First-principles data

orthorhombic Al4ZnNi2La (Immm), silicon interstitial (Si_{i}) / r²SCAN / effective volume of one added silicon atom 24.0 Å³ / Si-induced change in net cell magnetic moment (one atom added) 0.00 μ_B
orthorhombic ZnLa2O4 (Pnma), silicon interstitial (Si_{i}) / r²SCAN / effective volume of one added silicon atom 5.6 Å³ / Si-induced change in net cell magnetic moment (one atom added) 0.00 μ_B
cubic Sc3SbTe3 (I4132), silicon interstitial (Si_{i}) / r2SCAN+rVV10 (remark: with one Sc atom pushed out of its site) / effective volume of one added silicon atom 2.6 Å³
rhombohedral Mg4NaP3 (R-3m), silicon interstitial (Si_{i}) / r²SCAN / effective volume of one added silicon atom 15.9 Å³ / Si-induced change in net cell magnetic moment (one atom added) 0.00 μ_B
orthorhombic PbZr3O (Cmcm), silicon interstitial (Si_{i}) / r²SCAN (remark: with one O atom pushed out of its site) / effective volume of one added silicon atom 30.7 Å³
hexagonal Ti2SiC (P63/mmc), silicon interstitial (Si_{i}) / r²SCAN / effective volume of one added silicon atom 11.0 Å³ / Si-induced change in net cell magnetic moment (one atom added) 0.00 μ_B